Q: What does r2SCAN give for a Ga atom (bonded to 4 O; 3.78 Å from the defect) at an O vacancy holding one H (charge +1; as H on metal; the missing O was bonded to 2 In, 1 Ga and 1 Zn; nearest metals Ga at 1.8 Å, In at 2.2 Å, In at 2.3 Å, Zn at 2.4 Å and In at 3.6 Å) in amorphous InGaZnO4 (cooled at 270 K/ps) (remark: such values missed their lab check; a learned potential made the glass)?
A: The quadrupole coupling C_Q of ⁷¹Ga is 12.3 MHz and the field-gradient asymmetry η is 0.81.

Task: estimate the HSE06 on r2SCAN geometries result for a Ga atom (bonded to 4 O; 3.74 Å from the defect) at an O vacancy (charge 0; the missing O was bonded to 2 In, 1 Ga and 1 Zn; nearest metals In at 1.4 Å, Ga at 1.6 Å, In at 2.5 Å, Zn at 2.6 Å and Ga at 3.7 Å) in amorphous multicomponent oxide with In, Ga and Zn cations in a mole ratio of 1:3:2 (remark: such values missed their lab check; a learned potential made the glass).
Answer: quadrupole coupling C_Q of ⁷¹Ga -21.1 MHz

Task: estimate the LAK on r2SCAN geometries result for a Ga atom (bonded to 4 O; 3.15 Å from the defect) at interstitial H (charge -1; as H on metal; nearest metals Ga at 1.5 Å, In at 1.9 Å, In at 3.1 Å, Ga at 3.2 Å and Ga at 3.2 Å) in amorphous indium gallium oxide with an atomic In:Ga ratio of 1:1 (remark: such values missed their lab check; a learned potential made the glass; usually not the lowest form at this charge; the sign means little, as η is near 1).
Answer: quadrupole coupling C_Q of ⁷¹Ga -15.8 MHz

Task: estimate the LAK on r2SCAN geometries result for a Ga atom (bonded to 4 O at 1.84 to 2.00 Å) in amorphous multicomponent oxide with In, Ga and Zn cations in a mole ratio of 1:2:1 (defect-free, melt-quenched sample 2) (remark: such values missed their lab check; a learned potential made the glass).
Answer: quadrupole coupling C_Q of ⁷¹Ga 25.5 MHz